First-principles data

amorphous InGaZnO4, O atom (bonded to 3 In; 3.21 Å from the defect) at interstitial H (charge -1; as H on metal; nearest metals Zn at 1.6 Å, Ga at 1.8 Å, Ga at 2.7 Å, In at 3.1 Å and Ga at 3.3 Å)
functional: DFT (r2SCAN)
remark: such values missed their lab check; a learned potential made the glass; usually not the lowest form at this charge
electric quadrupole coupling constant C_Q of the O-17 nucleus: 5.63 MHz
quadrupolar asymmetry parameter η_Q: 0.49

In-Ga-Zn oxide (amorphous, 2:1:2 metal atomic ratio), O atom (bonded to 2 In and 1 Zn at 1.99 to 2.14 Å), no defects, quench #4
functional: r2SCAN with semicore states
remark: such values missed their lab check; a learned potential made the glass; the sign means little, as η is near 1
electric quadrupole coupling constant C_Q of the O-17 nucleus: -5.36 MHz

amorphous oxide of In and Ga in the atomic ratio 3:1, O atom (bonded to 4 In at 2.11 to 2.28 Å), no defects, quench #4
functional: r2SCAN with semicore states
remark: such values missed their lab check; a learned potential made the glass
electric quadrupole coupling constant C_Q of the O-17 nucleus: -1.92 MHz

amorphous In-Ga oxide (In:Ga = 2:1), O atom (bonded to 3 In and 1 Ga at 1.97 to 2.25 Å), defect-free, quenched sample 2
functional: DFT (r2SCAN)
remark: such values missed their lab check; a learned potential made the glass
electric quadrupole coupling constant C_Q of the O-17 nucleus: 2.28 MHz
quadrupolar asymmetry parameter η_Q: 0.58

amorphous Ga-Zn oxide (Ga:Zn = 1:2), O atom (bonded to 2 Ga and 1 Zn; 2.60 Å from the defect) at interstitial H (charge -1; as H on metal; nearest metals Zn at 1.7 Å, Zn at 1.7 Å, Zn at 2.6 Å, Ga at 2.6 Å and Zn at 3.4 Å)
functional: HSE06 on r2SCAN geometries
remark: such values missed their lab check; a learned potential made the glass; usually not the lowest form at this charge
electric quadrupole coupling constant C_Q of the O-17 nucleus: 4.76 MHz

In-Ga-Zn oxide (amorphous, 1:1:2 metal atomic ratio), O atom (bonded to 1 In and 3 Zn; to 1 In and 2 Zn without the defect; 2.60 Å from the defect) at interstitial H (charge -1; as H on metal; nearest metals Zn at 1.7 Å, In at 1.9 Å, Zn at 2.3 Å, Zn at 2.9 Å and Ga at 3.1 Å)
functional: LAK on r2SCAN geometries
remark: such values missed their lab check; a learned potential made the glass; usually not the lowest form at this charge; includes a lasting rearrangement of the glass
electric quadrupole coupling constant C_Q of the O-17 nucleus: 1.50 MHz

In-Ga-Zn oxide (amorphous, 1:3:6 metal atomic ratio), O atom (bonded to 1 Ga and 2 Zn; 3.48 Å from the defect) at an O vacancy (charge +2; the missing O was bonded to 1 Ga and 3 Zn; nearest metals Zn at 2.1 Å, Ga at 2.3 Å, Zn at 2.5 Å, Zn at 2.6 Å and Zn at 3.1 Å)
functional: LAK on r2SCAN geometries
remark: such values missed their lab check; a learned potential made the glass; includes a lasting rearrangement of the glass
electric quadrupole coupling constant C_Q of the O-17 nucleus: 5.08 MHz

amorphous oxide of In and Zn in the atomic ratio 1:1, O atom (bonded to 2 In and 2 Zn; 3.21 Å from the defect) at interstitial H (charge -1; as a hydroxyl; nearest metals Zn at 2.5 Å, Zn at 2.6 Å, Zn at 2.7 Å, In at 2.8 Å and Zn at 3.0 Å)
functional: DFT (r2SCAN)
remark: such values missed their lab check; a learned potential made the glass; it may ionize in a larger cell; metals trap two of the electrons, and in HSE06 such forms are almost never as stable as charge +1; includes a lasting rearrangement of the glass
electric quadrupole coupling constant C_Q of the O-17 nucleus: 3.70 MHz
quadrupolar asymmetry parameter η_Q: 0.48

In-Ga-Zn oxide (amorphous, 2:3:1 metal atomic ratio), O atom (bonded to 3 In and 1 Ga; 3.17 Å from the defect) at interstitial H (charge +1; as a hydroxyl; nearest metals Ga at 2.4 Å, Zn at 2.8 Å, In at 2.8 Å, In at 3.4 Å and In at 3.5 Å)
functional: DFT (r2SCAN)
remark: such values missed their lab check; a learned potential made the glass
electric quadrupole coupling constant C_Q of the O-17 nucleus: -2.64 MHz
quadrupolar asymmetry parameter η_Q: 0.68

amorphous In-Ga-Zn oxide (In:Ga:Zn = 2:1:1), O atom (bonded to 3 In and 1 Zn; 3.63 Å from the defect) at an O vacancy (charge 0; the missing O was bonded to 4 In; nearest metals In at 1.7 Å, In at 1.9 Å, In at 2.4 Å, In at 2.7 Å and In at 3.6 Å)
functional: HSE06 on r2SCAN geometries
remark: such values missed their lab check; a learned potential made the glass
electric quadrupole coupling constant C_Q of the O-17 nucleus: -3.85 MHz

amorphous Ga2O3, O atom (bonded to 2 Ga; 3.01 Å from the defect) at an O vacancy holding one H (charge +1; as H on metal; the missing O was bonded to 4 Ga; nearest metals Ga at 1.8 Å, Ga at 2.1 Å, Ga at 2.2 Å, Ga at 2.3 Å and Ga at 3.4 Å)
functional: DFT (r2SCAN)
remark: such values missed their lab check; a learned potential made the glass
electric quadrupole coupling constant C_Q of the O-17 nucleus: -5.60 MHz
quadrupolar asymmetry parameter η_Q: 0.70

In-Ga-Zn oxide (amorphous, 1:3:2 metal atomic ratio), O atom (bonded to 1 In, 1 Ga and 1 Zn; 2.63 Å from the defect) at an O vacancy holding two H (charge +2; as one H on metal and a hydroxyl; the missing O was bonded to 1 In, 1 Ga and 2 Zn; nearest metals Ga at 1.7 Å, Zn at 2.1 Å, Zn at 2.3 Å, In at 2.8 Å and Ga at 3.5 Å)
functional: DFT (r2SCAN)
remark: such values missed their lab check; a learned potential made the glass
electric quadrupole coupling constant C_Q of the O-17 nucleus: 5.25 MHz
quadrupolar asymmetry parameter η_Q: 0.58